Computed values

CdSc₂O₄ (space group P4̄2m) | DFT (r2SCAN) | formation energy: -2.8 eV/atom
RbBa₂TaO₅ (space group Immm), in the RbSr₂TaO₅ lattice | DFT (r2SCAN) | calculated smallest direct gap: 4.035 eV
chalcopyrite silver aluminium sulfide (space group I4̄2d), (001)-plane biaxial strain: -1.2% | DFT (r2SCAN) | strain energy per atom: 1.266 meV per atom | mean in-plane stress σ_∥ (positive = tensile): -0.796 GPa
BaZnTiSe₄ (space group P4/nbm) | DFT (PBEsol) | conduction-band effective mass: 1.13 m0
CSi2 (space group I-4m2) | DFT (r2SCAN) | lowest ω_opt(Γ) (< 0 if imaginary): 184.2 cm^-1
Sr₃CaMg₂ (space group P4/mmm), in the Ba₃CaMg₂ lattice | DFT (PBEsol) | 300 K lattice-scattering resistivity in the basal plane: 28.80 μΩ cm | ρ_ph(300 K) along c: 35.95 μΩ cm | EPC constant λ: 0.256 | 300 K electron mean free path: 7.089 nm
ZrV2S5Se (space group Cm) | rVV10 | magnetization M: 0.2 μB/atom
Sc₃InBN₅ (space group Imm2) | DFT (r2SCAN) | density: 4.808 g/cc | average nearest-neighbor distance: 2.015 angstrom | a: 3.125 angstrom | lattice parameter b: 4.213 angstrom | lattice constant c: 17.34 angstrom | mean distance between the boron site and the 6 closest atoms: 2.217 angstrom